bare silicon (100) with p(2×2) dimer buckling, one impact of a neutral 50 eV Ne atom, at normal incidence, aiming point 0.1 Å from the highest Si atom, line of incidence 0.10 Å from surface Si and 1.82 Å from Si at a depth of 1.4 Å, substrate at 0 K, when the force on the projectile peaks | PBEsol on r²SCAN geometries (remark: not checked against measurements; the pseudopotentials make the closest collision's repulsion too low; one trajectory, not a mean) | potential energy V (zero for the slab at rest with the projectile far away): 27.65 eV
bare (0001) surface of β-Si₃N₄ in a reconstructed form, one impact of a neutral 5 eV O atom, incident along the normal, aimed at a point 0.1 Å from the highest Si atom, on a line that passes 0.10 Å from Si 0.6 Å below the top and 1.66 Å from N at the top, slab at 0 K, at the moment of the greatest force on the projectile | r²SCAN+rVV10 on r²SCAN geometries (remark: not checked against measurements; one trajectory, not a mean) | potential energy V (zero for the slab at rest with the projectile far away): 3.33 eV
fluorinated monoclinic HfO₂(-111) with 18.3 × 10¹⁴ F atoms/cm², one impact of a neutral 50 eV Xe atom, incident along the surface normal, on a trajectory passing 1.14 Å from the F atom 1.0 Å above the top and 1.30 Å from the Hf atom 0.5 Å below the top, substrate at 0 K, at the moment of maximum force on the projectile | PBEsol on r²SCAN geometries (remark: not checked against measurements; one trajectory, not a mean) | potential energy V (zero for the slab at rest with the projectile far away): 18.96 eV
Ru(0001) loaded with 15.9 O per nm², starting from the bare surface, one impact of a neutral 25 eV Ar atom, incident at 0° to the surface normal, trajectory 0.79 Å from O (height 1.2 Å above the top) and 0.77 Å from a top-level Ru, 0 K slab, snapshot at peak projectile force | r2SCAN meta-GGA (remark: not checked against measurements; one trajectory, not a mean) | potential energy V (zero for the slab at rest with the projectile far away): 17.47 eV
clean TiN(100) surface, one impact of a neutral 50 eV Ar atom, incidence along the surface normal, lateral distance 0.63 Å to an N at the top and 1.49 Å to a Ti 0.2 Å below the top, slab temperature 0 K, at peak projectile force | r²SCAN+rVV10 on r²SCAN geometries (remark: not checked against measurements; one trajectory, not a mean) | potential energy V (zero for the slab at rest with the projectile far away): 22.36 eV
a-Al₂O₃ with F (reconstructed), one impact of a neutral 25 eV Ar atom, 0° incidence (along the normal), aimed 0.1 Å from the top Al atom, passing an F 1.3 Å above the top at 0.84 Å and an Al at the top at 0.10 Å, slab temperature 0 K, at the time the force on the projectile peaks | r2SCAN meta-GGA (remark: not checked against measurements; one trajectory, not a mean; a learned potential made the glass) | potential energy V (zero for the slab at rest with the projectile far away): 6.68 eV